Calculated properties

Q: What does LDA + Kubo-Greenwood on PBEsol geometries give for randomly placed Mo atoms on Hf sites in HfN [Fm-3m] (12.0 per 100 lattice sites, or 24% of the Hf sites, atoms at rest, averaged over directions) (remark: the true value may be far higher, owing to localization; functionals differ widely on it)?
A: The residual (zero-temperature) resistivity is 243 uOhm cm and the residual resistivity per unit defect concentration is 20 μΩ cm per % of sites.

Q: What does HSE give for Y on Hf's site in HfZrO4 [Cmmm] (remark: a lower state may be missing; the host's gap may be too narrow; not checked against measurements)?
A: The (1+/1−) defect level above the top of the valence band is 0.42 eV and the (1+/1−) defect level below the bottom of the conduction band is 4.94 eV.

Task: estimate the r²SCAN molecular dynamics result for one impact of a neutral 25 eV Ar atom on bare silicon (100) with p(2×2) dimer buckling (incidence angle 30° to the normal, impact parameters 0.69 Å (Si, at the top) and 1.27 Å (Si, 1.4 Å below the top), 0 K, depth zero at the highest host atom, positive inward, negative outward) (remark: one trajectory, not a mean).
Answer: projectile KE after 51.6 fs 4.68 eV, projectile KE after 80.2 fs 2.95 eV, projectile KE after 143.5 fs 1.20 eV, projectile KE after 212.5 fs 1.69 eV and projectile KE after 260.5 fs 1.68 eV

Q: What does ωB97X-D3(BJ) give for the transition state of the gas-phase oxidative addition Rh(EtCp) + PH3 → RhH(EtCp)(PH2) (elementary step 2/2, S = 1 spin surface)?
A: The abs(ν$_{imag}$) is 184 cm⁻¹, the sum of Hirshfeld atomic charges Σq over the fragment from reactant 1 is 0.10 e and the integrated spin density on the atoms of reactant 1 is 1.50.

Q: What does HSE06 ΔSCF on r²SCAN+rVV10 geometries give for a C atom (in C2H5Zn; bonded to 3 H and C, and to Cu of the surface) of reacted ZnEt2 (split into C2H5Zn (on Cu and O) and C2H5O (with O from the slab, with no bond to the surface)) on pristine Cu$_{2}$O (111) facet (surface coverage 0.81 nm⁻²) (remark: not checked against measurements; another termination may be more stable; the surface is metastable, as it has a lower form; includes a rearrangement of the slab; other products may be lower)?
A: The C 1s core-level shift (CLS) relative to C bonded to 3 H and C in gas-phase ZnEt2 is 0.08 eV.

Q: What does transition-state theory on PBEsol with r²SCAN+rVV10's prefactor give for a single Co adatom on two layers of pseudomorphic Pd on Mo(110) (remark: not checked against measurements; probably depends on the cell's size; the added element's arrangement is assumed; the prefactor is assumed, and may be tenfold off)?
A: The per-path rate constant for adatom exchange with a surface atom at 25 °C is 5300 s⁻¹, the per-path rate constant for adatom exchange with a surface atom at 100 °C is 320000 s⁻¹, the per-path rate constant for adatom exchange with a surface atom at 250 °C is 3.4e+07 s⁻¹ and the per-path rate constant for adatom exchange with a surface atom at 400 °C is 4.5e+08 s⁻¹.

Task: estimate the HSE06 on r²SCAN geometries result for a Ga atom (bonded to 4 O at 1.82 to 1.92 Å) (the lower in coupling of 2 such) in amorphous In-Ga-Zn oxide (In:Ga:Zn = 1:2:1) (defect-free, quenched sample 6) (remark: such values missed their lab check; a learned potential made the glass; the sign means little, as η is near 1).
Answer: ⁷¹Ga QCC (C_Q) 12.2 MHz

Q: What does r²SCAN ΔSCF on r²SCAN+rVV10 geometries give for a C atom (bonded to H and 2 C, and to W of the surface; one of 2 alike) of intact adsorbed (benzene)(1,3-cyclohexadiene)ruthenium on clean (110) surface of tungsten (surface coverage 0.88 nm⁻²) (remark: not checked against measurements; partly dissociated, with a bond stretched by over 18%)?
A: The core-level C 1s binding-energy shift (relative to C bonded to H, 2 C and Ru in gaseous Ru(C6H6)(chd), a mean over 6 such atoms, after adding the adsorbate-free surface's work function) is -1.77 eV, the initial-state part of the C 1s shift (relative to C bonded to H, 2 C and Ru in gaseous Ru(C6H6)(chd), a mean over 6 such atoms, after adding the adsorbate-free surface's work function) is 0.68 eV and the final-state (screening) part of the C 1s shift (relative to C bonded to H, 2 C and Ru in gaseous Ru(C6H6)(chd), a mean over 6 such atoms, after adding the adsorbate-free surface's work function) is -2.45 eV.

Task: estimate the r²SCAN-D4//ωB97X-D3(BJ) result for the gas-phase dissociative electron attachment e⁻ + ScCp2H → ScCp2 + H⁻ (remark: not checked against measurements).
Answer: thermochemical threshold at 0 K 2.13 eV

Q: What does dielectric-dependent range-separated hybrid r²SCAN give for isolated Pd adatom on an unsupported 1T-PtS$_{2}$ monolayer (remark: such values missed their lab check)?
A: The (1+/0) defect level above the top of the valence band is 0.92 eV, the (1+/0) defect level below the bottom of the conduction band is 2.24 eV, the CTL (+1/0) w.r.t. vacuum is -6.34 eV, the (0/1−) defect level above the top of the valence band is 2.75 eV, the (0/1−) defect level below the bottom of the conduction band is 0.41 eV and the CTL (0/-1) w.r.t. vacuum is -4.51 eV.

Task: estimate the harmonic transition-state theory on RPBE//rev-vdW-DF2 result for the reaction SiBr3I* → SiBr3* + I* on Si-terminated Mo5Si3(110) (remark: DFT didn't follow the whole path; the reactant is unbound in this method, so this means little).
Answer: base-10 logarithm of the forward reaction rate constant in s⁻¹ at 200 °C 10.5, base-10 logarithm of the forward reaction rate constant in s⁻¹ at 300 °C 10.9 and base-10 logarithm of the forward reaction rate constant in s⁻¹ at 400 °C 11.1

Task: estimate the r²SCAN+rVV10 result for perovskite BaTiO3 with 1 Y for Ba and 1 Al for Ti in 8 formula units (one quasi-random cell, stress-free, space group Cm) (remark: not checked against measurements).
Answer: ECN of Y 6.8, Δr$_{max}$(Y) from the ideal site 0.53 Å, ⟨Ti–X⟩ bond length 1.957 Å, minimum first-shell bond length R$_{min}$ of Ti 1.830 Å, ECN of Ti 5.5 and Δr$_{max}$(Ti) from the ideal site 0.19 Å

Q: What does LAK ΔSCF on r²SCAN geometries give for an O atom (neighbours Ga at 1.82 Å (which has 4 O), In at 2.17 Å (6 O), Ga at 2.24 Å (5 O); 3.92 Å from the defect) at an O vacancy (charge +2; the missing O was bonded to 2 Ga and 1 Zn; nearest metals Ga at 2.2 Å, Zn at 2.5 Å, Ga at 2.9 Å, Ga at 3.0 Å and Ga at 3.2 Å) in a-InGaZnO (In:Ga:Zn = 1:4:1) (remark: not checked against measurements; a learned potential made the glass; includes a lasting rearrangement of the glass; without the cell's charged background, about 0.2 eV higher per unit of positive charge)?
A: The O 1s core-level shift (CLS) from the mean O binding energy in the pristine film is -0.54 eV.

Task: estimate the DD-PBE0 result for O-site Cl in amorphous In-Ga mixed oxide ([In]:[Ga] = 1:5) (site-averaged value) (remark: a learned potential made the glass; not checked against measurements; the sites that gave a value needn't be typical).
Answer: Fermi level, counted upwards from the conduction band minimum, at which the ion takes two electrons and parts into a neutral O vacancy and a distant ion (charge +1) -0.01 eV

Q: What does HSE06 on r²SCAN geometries give for a Ga atom (bonded to 4 O; 2.90 Å from the defect) at interstitial H (charge +1; as a hydroxyl; nearest metals Zn at 2.4 Å, Zn at 2.5 Å, Zn at 2.6 Å, Ga at 2.9 Å and Zn at 3.2 Å) in a-InGaZnO (In:Ga:Zn = 2:1:3) (remark: such values missed their lab check; a learned potential made the glass; includes a lasting rearrangement of the glass)?
A: The ⁷¹Ga QCC (C_Q) is -6.6 MHz.

Task: estimate the r²SCAN + harmonic transition-state theory result for diffusion of interstitial carbon in Ni$_{2}$Al$_{3}$ intermetallic [P$\bar{3}$m1] (direction of minimum diffusion coefficient: [001]) (remark: not checked against measurements).
Answer: log₁₀[D₀/(m² s⁻¹)] at 400 °C -6.5

Q: What does r²SCAN+rVV10 give for the reaction Si-CH3 + H2S → Si-SH + CH4 of one molecule with one Si-CH3 bond in organosilicate glass (SiCOH) with one methyl group to each Si (modelled as Si22C22O33H66) (at one 1.84 Å bond picked as typical, with the attacked Si bonded to O at 1.62, O at 1.63, O at 1.63 and C at 1.84 Å, and the leaving C to 3 H and 1 Si at angles of 111°, 111° and 111° to the bond) (remark: barely checked against measurements; the glass is a bond-switching model; probably about 0.2 eV too low, to judge by coupled cluster on molecules)?
A: The saddle-point energy (isolated molecule + pristine glass taken as zero) is 2.31 eV and the energy barrier relative to the most stable pre-reaction complex at the bond is 2.57 eV.

Q: What does rev-vdW-DF2//r²SCAN+rVV10 give for the reaction N-H* + Ti(OEt)4 → N-Ti(OEt)3* + EtOH (first ligand exchange) on β-Si$_{3}$N$_{4}$(0001) with NH$_{2}$ at 6.0 × 10¹⁴ cm⁻² and NH at 6.0 × 10¹⁴ cm⁻² (simulation cell of area 1.50 nm²) (remark: not checked against measurements)?
A: The ΔE$_{ads}$ of the pre-reaction complex (negative when bound) is -0.89 eV, the E$_{rxn}$ (non-interacting reactants to non-interacting products) is 0.15 eV, the energy of the separated products relative to the separated reactants for the best site identified is 0.06 eV, the net energy change for adsorption plus surface reaction, starting from separated reactants and excluding product desorption is -0.41 eV and the energy of desorption of the volatile reaction product is 0.56 eV.

Task: estimate the HSE result for a fluorine–carbon defect pair ($\mathrm{F_{O}}$–$\mathrm{C_{O}}$) in polar orthorhombic HfO$_{2}$ [Pca2$_{1}$] (charge 0, spin 1/2, on the O site with 3 Hf at a mean 2.10 Å and the O site with 4 Hf at a mean 2.18 Å, about C1 symmetry, nucleus: O with 3 Hf at 2.07 to 2.12 Å, 4.27 Å from the atom with the most spin) (remark: this charge is never the stable one; the electron may be partly the host's own).
Answer: ¹⁷O A-tensor eigenvalue of smallest magnitude -7.96 MHz, intermediate-magnitude principal value of the ¹⁷O hyperfine tensor -7.99 MHz, oxygen-17 hyperfine interaction tensor eigenvalue farthest from zero -17.2 MHz and core-polarisation term of the isotropic ¹⁷O HFCC 2.40 MHz

Task: estimate the ωB97M-V/SMD//B3LYP-D4 result for F⁻ attack on a Si(GeH$_{3}$)(OH)$_{2}$-GeH$_{3}$ cluster representing SiGe with Si–Ge bond rupture in aqueous medium (4 extra explicit H2O, [etchant] = 1 M, associative pathway) (remark: this method missed its lab check).
Answer: Gibbs energy change ΔG for forming the prereaction complex from the separated reactants at 25 °C 11.6 kJ/mol, free energy of the Si–F bond-forming transition state TS1 relative to the isolated reactants at 25 °C 29.9 kJ/mol, relative Gibbs energy of intermediate 1 (adduct, 25 °C, separated reactants = 0) 17.5 kJ/mol, Gibbs energy at 25 °C of the second transition state, where the silicon–germanium bond breaks, referenced to infinitely separated reactants 23.2 kJ/mol, relative free energy of the bond-cleaved second intermediate bearing a new group on its center (25 °C, sum of isolated reactants set to zero) -1.0 kJ/mol and Gibbs free energy of TS3 (H transfer) relative to the separated reactants at 25 °C 14.5 kJ/mol

Task: estimate the HSE06 (partly with r²SCAN force constants) + T-matrix and Boltzmann transport result for Zn on In's site in bixbyite In2O3 [Ia-3] (C2-symmetric In site, neutral, 1 unpaired electron, 1e20 defects/cm³) (remark: the same calculation in r2SCAN missed its lab check; leaves out scattering by the defect's spin or reorientation; the change in the bonds probably reaches beyond the atoms calculated).
Answer: phononic thermal conductivity k$_{ph}$ at 200 K 15.8 W m-1 K-1, phononic thermal conductivity k$_{ph}$ at 400 K 7.96 W m-1 K-1 and phononic thermal conductivity k$_{ph}$ at 600 K 5.61 W m-1 K-1

Task: estimate the ωB97M-V//ωB97X-D3(BJ) result for the gas-phase dissociation Zr(NCO)(NMe2)3⁺ → Zr(NMe2)3⁺ + NCO (remark: not checked against measurements).
Answer: ΔE$_{diss}$(0 K) 3.28 eV

Task: estimate the r²SCAN+rVV10//rev-vdW-DF2 result for the step RuCl2(CO)3* + Zn* → RuCl(CO)3* + ZnCl* on Ru(0001) with a preadsorbed Zn coverage of 15.7 nm⁻² (periodic surface cell of 1.59 square nanometres) (remark: the same calculation in rev-vdW-DF2 missed its lab check on clean surfaces' barriers; it may split as it lands).
Answer: barrier height from the separately adsorbed reactants 0.02 eV

Task: estimate the DD-PBE0 on HSE06 geometries result for silicon substituting for yttrium ($\mathrm{Si_{Y}}$) in bixbyite Y$_{2}$O$_{3}$ (charge 0, spin 1/2, on the Y site with 6 O at a mean 2.28 Å, about C1 symmetry, nucleus: O with 4 Y at 2.23 to 2.30 Å, 4.26 Å from the atom with the most spin, mean of 2 alike) (remark: this charge is never the stable one).
Answer: ¹⁷O A$_{iso}$ -18.1 MHz, electron–nuclear dipolar coupling constant T for ¹⁷O (A∥ = A$_{iso}$ + 2T) -3.42 MHz, ¹⁷O quadrupolar coupling constant C$_{Q}$ -1.02 MHz and spin-up minus spin-down electron count in the atom's Voronoi cell 0.065 electrons

Task: estimate the GGA-PBEsol result for Mg migration by the interstitial mechanism in α-quartz GeO2 [P3121] (path: the lowest for long-range travel along one line, charge +2) (remark: a rival form or path lies close; not checked against measurements).
Answer: migration volume ΔV$_{m}$ = ∂E$_{m}$/∂P 1.9 Å^3, dE_m/dε for in-plane biaxial strain, (001) plane (ε > 0 in tension) -30 meV/%, lower limit over orientations of the slope of hopping barrier versus tensile strain, uniaxial loading along [100] -29 meV/% and upper limit over orientations of the slope of hopping barrier versus tensile strain, uniaxial loading along [100] 28 meV/%

Task: estimate the ωB97M-V/SMD//B3LYP-D4 result for the aqueous cleavage of the Si-O bond of Si(OH)2-O in the ring Si(OH)2O(SiH2O)3 (a cluster model of SiO2) by HO2⁻ (keeping its O-O bond) (3 extra explicit H2O, [etchant] = 1 M, associative pathway) (remark: this method missed its lab check).
Answer: gas-phase electronic contribution to ΔG‡ at 25 °C 44.1 kJ/mol, implicit-solvent correction to the activation free energy at 25 °C 6.0 kJ/mol, ΔZPE term of the free-energy barrier ΔG‡ at 25 °C 0.7 kJ/mol, thermal enthalpy term ΔH‡_therm of the Gibbs energy of activation at 25 °C -4.6 kJ/mol and entropic contribution (−TΔS‡) to the Gibbs free energy of activation at 25 °C 11.5 kJ/mol

Task: estimate the LAK on r²SCAN geometries result for an O atom (of a hydroxyl; neighbours Ga at 1.91 Å (which has 3 O), Ga at 2.00 Å (5 O); H at 0.963 Å; 0.96 Å from the defect) at interstitial H (charge -1; as a hydroxyl; nearest metals Ga at 2.5 Å, Ga at 2.6 Å, Ga at 3.1 Å, Ga at 3.1 Å and Ga at 3.2 Å) in amorphous Ga2O3 (remark: such values missed their lab check; a learned potential made the glass; metals trap two of the electrons; includes a lasting rearrangement of the glass).
Answer: oxygen-17 quadrupolar coupling C_Q -7.26 MHz and quadrupole asymmetry parameter η 0.36

Task: estimate the rev-vdW-DF2 result for the H-transfer step from adsorbed CHCF$_{2}$ to the Ir(100) surface, CHCF$_{2}$* → CCF$_{2}$* + H* (remark: this method missed its lab check; the saddle has no imaginary mode on a rigid slab).
Answer: forward barrier E$_{a}$,fwd, referenced to the adsorbed reactant 0.69 eV

Task: estimate the r²SCAN result for an N vacancy near the interface of Al2SiO5 on GaN(0001) (6.2 Å into the GaN from interface 2, the N face, (000-1), of GaN against Al2SiO5, at a site bonded to 4 Ga, Fermi level at the VBM of GaN, against N2 molecules) (remark: one site in one model; not checked against measurements).
Answer: formation energy for a defect charge of +3 2.12 eV, formation energy for a defect charge of +2 2.03 eV, formation energy for a defect charge of +1 1.87 eV, formation energy for a defect charge of 0 4.19 eV and formation energy for a defect charge of -1 6.68 eV

Task: estimate the ωB97M-V//ωB97X-D3(BJ) result for gas-phase dissociative electron capture by SiCl$_{3}$(CF3COCHCOCF3) yielding CF3COCHCOCF3⁻ and neutral SiCl$_{3}$ (hfac: hexafluoroacetylacetonato) (remark: not checked against measurements).
Answer: thermochemical threshold at 0 K 0.29 eV

Q: What does HISS give for interstitial O near the interface of amorphous La2O3 on amorphous SiO2 (2.7 Å into the amorphous La2O3 from interface 1, bonded to 2 La + 1 O at charge 0, bonded to 3 La + 1 Si at charge -2, Fermi level at the VBM of amorphous La2O3, against O2 molecules) (remark: one site in one model; includes a wider rearrangement of the stack; the defect moves or rebonds away from this site; not converged with the cell's size; not checked against measurements)?
A: The formation energy for a defect charge of -2 is 3.96 eV.

Task: estimate the HSE06 on r²SCAN geometries result for one Fe interstitial in organosilicate glass (SiCOH) with one CH3 per Si (lowest-energy site per supercell, averaged over supercells) (remark: not checked against measurements; the glass is a bond-switching model).
Answer: (2+/1+) defect level above the top of the valence band 2.61 eV, (1+/0) defect level above the top of the valence band 3.73 eV and (0/1−) defect level above the top of the valence band 5.80 eV